DFT results

compound	system	functional	remark	result
substitutional N on an O site near the amorphous HfO2/amorphous InGaZn4O7 interface	z = 2.7 Å into amorphous InGaZn4O7, with z = 0 at interface 1	HSE06	one site in one model; the glass itself may hold the carrier; includes a wider rearrangement of the stack; an unsure charge correction; its depth differs with its charge; this method missed its lab check	transition level above valence band of amorphous InGaZn4O7 (+5/+4) 1.75 eV; transition level above valence band of amorphous InGaZn4O7 (+4/0) 2.20 eV; transition level above valence band of amorphous InGaZn4O7 (+4/-1) 2.15 eV
O_i near the a-Al2O3/a-InGaZn4O7 interface	0.7 Å into the amorphous Al2O3 from interface 1, bonded to 1 Al + 3 Zn at charge +1, bonded to 1 Al + 1 Ga + 1 Zn at charge -2	TASK	one site in one model; the glass itself may hold the carrier; the defect moves or rebonds away from this site; not converged with the cell's size; its depth differs with its charge; the same calculation in HSE06 missed its lab check	transition level above valence band of amorphous InGaZn4O7 (+1/0) 0.11 eV